First-principles data

r²SCAN + SOC + Boltzmann transport with a constant mean free path gives YNiSi (Pnma) (r2SCAN-relaxed structure, b < a < c) (remark: not checked against measurements) a Δρ⊥/ρ0 (orbital, averaged over three axes, Bλ = 100 T·nm) of 3.1 %, a Δρ⊥/ρ0 (orbital, averaged over three axes, Bλ = 1000 T·nm) of 70 %, an ordinary (orbital) longitudinal magnetoresistance averaged over three axes at a field–mean-free-path product of 100 T nm of 1.2 % and an ordinary (orbital) longitudinal magnetoresistance averaged over three axes at a field–mean-free-path product of 1000 T nm of 19 %. r²SCAN gives iridium vacancy (V_Ir) diffusion in iridium (Fm-3m) (diffusion of a constituent element) (remark: not checked against measurements) an Em (3D) of 2.65 eV. optB88-vdW//r²SCAN+rVV10 predicts that H2 adsorbed on a full inhibitor layer of butanethiol (bound by BuSH + OH* → C4H9S* + H2O; 3.1 per nm²) on a-Ta2O5 slab with 4.7 surface OH per nm² (1.27 nm² supercell) (remark: r2SCAN+rVV10 missed its lab check on layers' densities and losses; one patch of a glass that a learned potential made; the slab has a lower form) has an energy of molecular adsorption, with negative values meaning bound of -0.08 eV. HSE06 ΔSCF on r²SCAN geometries predicts that a Zn atom (neighbours O at 1.95, 1.98, 2.05 and 2.07 Å; nearest metal In at 3.11 Å) in a-InGaZnO (In:Ga:Zn = 1:3:6) (pristine, quenched model 3) (remark: not checked against measurements; a learned potential made the glass) has a ΔBE(Zn 2p) relative to the Zn mean in the defect-free film of -0.26 eV. DD-PBE0 on HSE06 geometries predicts that a copper-on-hafnium substitution in ordered Hf0.5Zr0.5O2 (Pc) (polar orthorhombic phase, Hf and Zr in alternate (001) planes, charge -2, spin 1/2, about C1 symmetry, nucleus: O with 1 Cu at 2.11 Å, 2 Zr at 2.13 to 2.23 Å and 1 Hf at 2.21 Å, 2.11 Å from the atom with the most spin) has a ¹⁷O isotropic hyperfine coupling constant of -31.0 MHz, a ¹⁷O anisotropic HFCC A_aniso (A∥ = A_iso + 2A_aniso) of -8.81 MHz, a ¹⁷O CQ of 1.21 MHz and a spin density integrated over the atom's Voronoi cell of 0.049 electrons. RPBE//rev-vdW-DF2 gives the surface reaction NHNH_ads → NHN_ads + H_ads on single-crystal Rh(211) an energy barrier for the surface reaction from the adsorbed initial state of 1.04 eV and an energy of the activated complex relative to the reactant in the gas phase of -0.48 eV. transition-state theory on rev-vdW-DF2//r²SCAN+rVV10 (no better than guessing on published processes) gives the initial uptake of Hf(NO3)4 with no inhibitor on bare Cu(111) vs. a-Ta2O5 (4.7 OH/nm²) (precursor supplied at 10 Pa) (remark: this method missed its lab check on sticking probabilities; first steps on ideal surfaces, not a film's selectivity; one patch of a glass that a learned potential made; the slab has a lower form; this approach missed its lab check on selectivity; uptake on Cu(111) may be too high; uptake on Ta2O5 may be too high) a log10 of the uptake rate ratio of Cu(111) to Ta2O5 at 150 °C of 0.0, a log10 of the uptake rate ratio of Cu(111) to Ta2O5 at 250 °C of 0.3 and a log10 of the uptake rate ratio of Cu(111) to Ta2O5 at 350 °C of 1.1. HISS gives F on O's site in amorphous In-Ga-Zn oxide (In:Ga:Zn = 3:1:1) (at an O site originally bonded to Ga at 1.83 Å, In at 2.07 Å, In at 2.20 Å, Fermi level at the conduction band minimum, against ½F2 and ½O2) (remark: a learned potential made the glass; not checked against measurements; one site in one model; includes a lasting rearrangement of the glass) a defect formation energy E^f[X^q] for q = -1 of 1.06 eV. HSE06 gives Cr on In's site in bixbyite In2O3 (Ia-3) (charge 0, spin 3/2, on the In site with 6 O at a mean 2.18 Å, about S6 symmetry, nucleus: O with 1 Cr at 2.05 Å and 3 In at 2.16 to 2.23 Å, 2.05 Å from the atom with the most spin, mean of 6 alike) a ¹⁷O isotropic hyperfine coupling constant of 2.48 MHz, a ¹⁷O anisotropic HFCC A_aniso (A∥ = A_iso + 2A_aniso) of 1.17 MHz, a ¹⁷O CQ of 1.55 MHz, an EFG asymmetry (Vxx − Vyy)/Vzz of 0.67, a spin density integrated over the atom's Voronoi cell of 0.004 electrons and a s-projected spin magnetization within the atom's PAW sphere of -0.001 electrons. r²SCAN + dilute-defect thermodynamics gives interstitial Al in Cu3Al (Pmmn) (in an open site, not as a dumbbell, lowest such form found, with the a axis shorter than b) (remark: not checked against measurements) an effective formation energy at 300 °C in the stoichiometric crystal of 3.84 eV, an apparent defect formation energy at 300 °C, 0.2 at.% excess Al of 3.58 eV and an apparent defect formation energy at 300 °C, 0.2 at.% excess Cu of 4.11 eV. RPBE-D3(0) on r²SCAN+rVV10 geometries predicts that one Ar atom on free-standing graphene with a ten-atom hole (two fused rings) whose 8 rim atoms each carry one H (remark: r2SCAN+rVV10 missed its lab check on the few such cases measured; partly strain, at r2SCAN+rVV10's lattice constant) has an ETS − E_sheet − E_gas for permeation of 0.030 eV and a through-plane migration barrier (physisorbed state → TS) of 0.15 eV. ωB97M-V//ωB97X-D3(BJ) gives the gas-phase dissociation SeMe(SMe) → Se(SMe) + CH3 (remark: not checked against measurements) a dissociation energy at 0 K of 2.30 eV. HSE06 on r²SCAN geometries predicts that a Ga atom (bonded to 4 O; 3.16 Å from the defect) at interstitial H (charge +1; as a hydroxyl; nearest metals Ga at 2.4 Å, Zn at 2.6 Å, Zn at 2.8 Å, Ga at 2.8 Å and In at 3.0 Å) in a-InGaZnO (In:Ga:Zn = 1:1:2) (remark: such values missed their lab check; a learned potential made the glass) has a nuclear quadrupole coupling constant C_Q of ⁷¹Ga of -19.0 MHz. r²SCAN+rVV10 gives a single Cu adatom on one layer of pseudomorphic Au on W(110) (remark: not checked against measurements; the added element's arrangement is assumed) an adatom migration barrier for hopping in the most favorable direction of 0.348 eV and an activation barrier for atomic exchange between the adatom and the surface layer of 0.651 eV. DD-PBE0 predicts that a single O2 molecule in an interstitial position in amorphous InGaZnO4 (site: beside a void, form at q = 0: triplet O2, metal bonds: none on either O) (remark: a learned potential made the glass; not checked against measurements, and a related check on crystals missed; one site in one model; includes a lasting rearrangement of the glass) has a transition level (-2/0) below Ec of 1.02 eV and an acceptor level (-1/0) below Ec of 1.40 eV. r²SCAN+rVV10 gives AlCl3 adsorbed on bare Cu(111) slab (0.88 nm² supercell) a change in the surface-normal dipole moment per cell on adsorption, positive if its positive end is on the vacuum side of -0.25 e Å, a ΔΦ of 0.53 eV, a ΔE_ZPE of adsorption of 0.00 eV and a ΔS_ads (harmonic, 250 °C, 1 bar) of -150 J/(mol K).